monoclinic Ga2S3 (space group Cc) (+2.4% biaxial strain in the (001) plane, other dimensions held) was studied in SevenNet-0 (machine-learned potential), where its strain energy equals 4.066 meV atom⁻¹ and its average of the two in-plane principal stresses (tension taken as positive) equals 1.126 GPa.